| crystal | case | functional | remark | E_opt(+2 → +1) above E_V of 4H-SiC [eV] | lattice relaxation energy following the vertical +2 → +1 transition [eV] | mass-weighted atomic displacement on charge capture or emission, ΔQ (+2/+1) [amu^½ Å] |
|---|---|---|---|---|---|---|
| Si-for-C substitution in the near-interface region of the SiO2/4H-SiC(11-20) stack | 3.8 Å into the 4H-SiC from interface 1, at a site bonded to 4 Si | HSE06 hybrid DFT | one site in one model; one charge is only metastable; this method missed its lab check | 0.17 | 0.34 | 1.1 |